At the DFT-HSE06 level, CsKMnF2Cl4 (space group I-4m2) (remark: doubtful: the cell and its end members may not have kept one structure) shows a formation energy referenced to the I4/mmm phases of Cs2MnF2Cl4 and K2MnF2Cl4 of 11.02 meV atom⁻¹.